GGA-PBEsol predicts that K3RbH4 in Pm-3m has a directional harmonic mean hole mass ⟨1/m$_{h}$*⟩⁻¹ of 0.954 m0, a G$_{H}$ of 10.53 GPa, a Young's modulus E in the Hill approximation of 25.34 GPa, a highest Γ-point phonon frequency of the simulation cell of 656.9 cm^-1, an energy of mixing ΔE$_{mix}$ (reference states: RbH and KH, both in space group Fm-3m) of 6.537 meV per atom and a Poisson's ratio from the Hill-averaged bulk and shear moduli of 0.203. RPBE predicts that CsRbPtCl$_{6}$ in F-43m, No. 216 has a directional harmonic mean hole mass ⟨1/m$_{h}$*⟩⁻¹ of 3.709 m0, a G$_{H}$ of 5.97 GPa, a Young's modulus E in the Hill approximation of 15.44 GPa, a highest Γ-point phonon frequency of the simulation cell of 306.8 cm^-1, a Poisson's ratio from the Hill-averaged bulk and shear moduli of 0.293 and a polycrystalline P-wave velocity of 2.381 km s⁻¹. DFT-LDA gives beta-Al2TiO5 in Cmcm a directional harmonic mean hole mass ⟨1/m$_{h}$*⟩⁻¹ of 1.013 m0. PBE+D3(BJ)+U predicts that Li$_{4}$Zn$_{3}$CdAs$_{4}$ in P-43m, No. 215 has a directional harmonic mean hole mass ⟨1/m$_{h}$*⟩⁻¹ of 0.174 m0, a G$_{H}$ of 41.97 GPa, a Young's modulus E in the Hill approximation of 102.2 GPa, a highest Γ-point phonon frequency of the simulation cell of 391.2 cm^-1, an energy of mixing ΔE$_{mix}$ (reference states: LiCdAs and LiZnAs, both in space group F-43m) of 7.059 meV per atom and a Poisson's ratio from the Hill-averaged bulk and shear moduli of 0.218. BLYP+D3(BJ) predicts that a sheet of BiSbSeTe$_{2}$ in C2/m, No. 12 (1L) (remark: doubtful) has a directional harmonic mean hole mass ⟨1/m$_{h}$*⟩⁻¹ of 0.276 m0. GGA-PBE predicts that Al$_{3}$InGaAs$_{5}$ in Pm, No. 6 has a directional harmonic mean hole mass ⟨1/m$_{h}$*⟩⁻¹ of 0.171 m0. rev-vdW-DF2 gives sulphur in P3$_{1}$21, No. 152 a directional harmonic mean hole mass ⟨1/m$_{h}$*⟩⁻¹ of 0.788 m0. GGA-PBE gives NaAg$_{2}$CuI$_{4}$ in P-42m, No. 111 a directional harmonic mean hole mass ⟨1/m$_{h}$*⟩⁻¹ of 0.718 m0, a G$_{H}$ of 5.37 GPa, a Young's modulus E in the Hill approximation of 14.94 GPa and a highest Γ-point phonon frequency of the simulation cell of 159.0 cm^-1. DFT-LDA predicts that Zn$_{6}$Te$_{4}$SSe in P-4m2, No. 115 has a directional harmonic mean hole mass ⟨1/m$_{h}$*⟩⁻¹ of 0.196 m0 and an energy of mixing ΔE$_{mix}$ (reference states: Zn$_{6}$S$_{5}$Se and Zn$_{6}$Te$_{5}$Se, both in space group P-4m2) of 27.40 meV per atom. GGA-PBE predicts that HfZrSn$_{2}$O$_{8}$ in P222, No. 16 (remark: doubtful) has a directional harmonic mean hole mass ⟨1/m$_{h}$*⟩⁻¹ of 1.727 m0. DFT-LDA gives Mg$_{3}$PbO$_{4}$ in I4mm, No. 107 (remark: doubtful) a directional harmonic mean hole mass ⟨1/m$_{h}$*⟩⁻¹ of 1.605 m0. GGA-PBE predicts that Na$_{2}$NiCl$_{4}$ in Pbam, No. 55 has a directional harmonic mean hole mass ⟨1/m$_{h}$*⟩⁻¹ of 2.317 m0 and a largest atomic spin magnetic moment of 1.487 μ_B.